First-principles data

[MACE-MPA-0 (machine-learned potential)] Ti-In compound Ti2In [Cmcm, No. 63]: lowest optical phonon at the zone centre (negative if imaginary) = 44.48 cm⁻¹
[SevenNet-0+D3(BJ) (machine-learned potential)] RbAgSiH6 [P312, No. 149]: lowest optical phonon at the zone centre (negative if imaginary) = -110.2 cm⁻¹
[MACE-MPA-0+D3(BJ) (machine-learned potential)] S2As2O9 [P21/c, No. 14]: lowest optical phonon at the zone centre (negative if imaginary) = 27.28 cm⁻¹
[MACE-MPA-0 (machine-learned potential)] lithium copper indium selenide (LiCuIn2Se4) [I-42m, No. 121]: lowest optical phonon at the zone centre (negative if imaginary) = 53.00 cm⁻¹
[MACE-MPA-0 (machine-learned potential)] Ti-Co-Ni compound TiCo4Ni [F-43m, No. 216]: lowest optical phonon at the zone centre (negative if imaginary) = 75.51 cm⁻¹
[PET-OMat-S (machine-learned potential)] Hf-Ru-Co compound Hf3RuCo2 [P-3m1, No. 164]: lowest optical phonon at the zone centre (negative if imaginary) = 69.31 cm⁻¹
[r2SCAN meta-GGA] UCr2 [Fd-3m]: lowest optical phonon at the zone centre (negative if imaginary) = 70.42 cm⁻¹
[MACE-MPA-0 (machine-learned potential)] CoNiGeSi [Pm]: lowest optical phonon at the zone centre (negative if imaginary) = 125.2 cm⁻¹
[GGA-PBEsol] LiSiNO [Pmmn]: lowest optical phonon at the zone centre (negative if imaginary) = 234.2 cm⁻¹
[SevenNet-l3i5 (machine-learned potential)] Ca-Au-Ga compound Ca2Au3Ga [R-3m, No. 166]: lowest optical phonon at the zone centre (negative if imaginary) = 17.06 cm⁻¹
[GGA-PBEsol] Ac2OH4 [R-3m]: lowest optical phonon at the zone centre (negative if imaginary) = 70.81 cm⁻¹, mean electronic relative permittivity = 6.044, long-wavelength refractive index (mean over directions) = 2.458, birefringence (extraordinary less ordinary index) = -0.013
[GGA-PBEsol] PbZnS2O8 [P-3, No. 147]: lowest optical phonon at the zone centre (negative if imaginary) = 13.87 cm⁻¹, mean electronic relative permittivity = 3.380, long-wavelength refractive index (mean over directions) = 1.838, birefringence (extraordinary less ordinary index) = -0.042